DFT (r2SCAN) predicts that Ga2 La1 Y1 Zn2 (space group P-3m1) has a mean Bader basin volume (La) of 24.6 Å³, a mean Bader basin volume (Y) of 16.0 Å³, a mean Bader basin volume (Zn) of 20.1 Å³ and a mean Bader basin volume (Ga) of 24.6 Å³.